formula & system & method & shortest C–O bond length, q = +6 [Å] & off-center distance of the C dopant, charge state +6 [Å] \\
\hline
monoclinic gallium oxide & C at the O position, on the 4i site with 3 Ga neighbours at a mean 1.87 Å & r2SCAN & 1.26 & 1.58 \\